PBEsol predicts that Fe5Co4 (#139) has an electronic density of states near the Fermi level (within about 0.2 eV) of 0.715 states/eV per atom, a spin polarisation in the vicinity of the Fermi level of -53.96 % and a max. atomic spin moment ms of 2.706 Bohr magnetons.
LDA gives the (100) Ca3Cu2Al7 surface (#12) (thickness t = 13.5 Å) an electronic density of states near the Fermi level (within about 0.2 eV) of 0.473 states/eV per atom.